Calculated properties

r2SCAN+rVV10 predicts that the reaction Al-N + H2 → Al-H + H-N of one molecule with one Al-N bond in AlN glass (at one 2.04 Å bond picked for a low transition state, with the attacked Al bonded to 4 N, and the leaving N to 4 Al at angles of 87°, 114° and 116° to the bond, at the transition state) (remark: a learned potential made the glass) has a Bader charge of the attacked Al of 2.39 e, a Bader charge of the leaving N of -2.24 e, a Bader charge of the molecule's attacking H of -0.33 e and a Bader charge of the transferred H of 0.15 e.